Q: What does r²SCAN give for Rh on the Zn site (Rh_Zn) in ordered Mg0.25Zn0.75Se (P-43m) (alloy with an ordered atomic arrangement) (remark: the spin is unsure)?
A: The unpaired electrons (charge +2) is 1, the unpaired electrons (charge +1) is 2, the unpaired electrons (charge 0) is 3, the unpaired electrons (charge -1) is 2, the local moment on the Rh atom (charge +2, in its PAW sphere) is 0.57 μB and the local moment on the Rh atom (charge +1, in its PAW sphere) is 1.22 μB.

Task: estimate the r²SCAN result for Ba on the Zn site (Ba_Zn) in ordered Mg0.5Zn0.5O (Pmc2_1) (alloy with an ordered atomic arrangement).
Answer: unpaired electrons (charge +1) 1 and unpaired electrons (charge 0) 0.0

Task: estimate the r²SCAN result for interstitial Li in rhombohedral LaAlO3 (R-3c) (remark: a lower state may be missing).
Answer: unpaired electrons (charge +1) 0.0 and unpaired electrons (charge 0) 1

Task: estimate the r²SCAN result for Si in an interstitial position (Si_i) in zinc-blende ZnS (remark: the spin is unsure; a lower state may be missing).
Answer: unpaired electrons (charge 0) 0.0 and unpaired electrons (charge -1) 1

Q: What does r²SCAN give for Ru in an interstitial position (Ru_i) in tungsten oxide (WO3) (P2_1/c) (remark: the spin is unsure; a lower state may be missing)?
A: The unpaired electrons (charge +6) is 2, the unpaired electrons (charge +5) is 3, the unpaired electrons (charge +4) is 2, the unpaired electrons (charge +3) is 1, the unpaired electrons (charge +2) is 0.0 and the local moment on the Ru atom (charge +6, in its PAW sphere) is 1.28 μB.

Q: What does r²SCAN give for Si on the P site (Si_P) in ordered Ga0.25Al0.75P (P-43m) (alloy with an ordered atomic arrangement) (remark: the spin is unsure)?
A: The unpaired electrons (charge +1) is 2, the unpaired electrons (charge 0) is 1, the unpaired electrons (charge -1) is 0.0, the local moment on the Si atom (charge +1, in its PAW sphere) is 0.30 μB and the local moment on the Si atom (charge 0, in its PAW sphere) is 0.16 μB.

Task: estimate the r2SCAN+rVV10 result for Au on Al's site in AlSb (F-43m) (remark: the spin is unsure).
Answer: unpaired electrons (charge 0) 2, unpaired electrons (charge -1) 1, unpaired electrons (charge -2) 0.0, local moment on the Au atom (charge 0, in its PAW sphere) 0.22 μB and local moment on the Au atom (charge -1, in its PAW sphere) 0.12 μB

Task: estimate the r2SCAN+rVV10 result for Sb on S's site in Ge4Se3S (P-1) (an ordered alloy).
Answer: unpaired electrons (charge 0) 1, unpaired electrons (charge -1) 0.0 and local moment on the Sb atom (charge 0, in its PAW sphere) 0.14 μB